Task: estimate the HSE06 ΔSCF on r2SCAN+rVV10 geometries result for an F atom (in F3S; bonded to S; F-S 1.59 Å) of reacted SF4 (split into CH3F3S (with CH3 from the slab, with no bond to the surface) and F (on Si)) on α-cristobalite SiO2(101) with 2.4 OSiMe3 and 2.4 OH per nm² (coverage 0.61 per nm²) (remark: its lab check passed, but had no case like this; one of several forms of this termination; other products may be lower).
Answer: F 1s BE (vs. E_vac of the adsorbate-free surface, one-point calibration to experiment) 692.40 eV

Q: What does HSE06 ΔSCF on r2SCAN+rVV10 geometries give for an F atom (bonded to Ge of the surface) of reacted NF3 (split into F2N (on Ge) and F (on Ge)) on 2×1-reconstructed Ge(100) slab with both atoms of every dimer singly H-terminated (areal coverage of 0.78 per square nanometer) (remark: other products may be lower)?
A: The F 1s BE (vs. E_vac of the adsorbate-free surface, one-point calibration to experiment) is 688.79 eV.

Q: What does HSE06 ΔSCF on r2SCAN+rVV10 geometries give for an F atom (bonded to Hf; accepting an H bond from O; one of 2 alike) of intact adsorbed HfF4 on amorphous Si2N2O with surface densities of 1.7 NH2, 3.4 OH and 3.4 NH per nm² (areal coverage of 0.85 per square nanometer) (remark: its lab check passed, but had no case like this; one small patch, and a learned potential made the glass; the surface is metastable, as it has a lower form)?
A: The F 1s BE (vs. E_vac of the adsorbate-free surface, one-point calibration to experiment) is 689.78 eV.

Task: estimate the PBEsol ΔSCF on r2SCAN+rVV10 geometries result for an F atom (bonded to W; F-W 1.84 Å; one of 2 alike) of intact adsorbed WF6 on clean (110) surface of tungsten (areal coverage of 0.88 per square nanometer) (remark: its lab check passed, but had no case like this; at best metastable, as a reacted form is lower).
Answer: F 1s core-level binding energy (CLBE, Fermi-level reference, aligned to one measured peak) 684.78 eV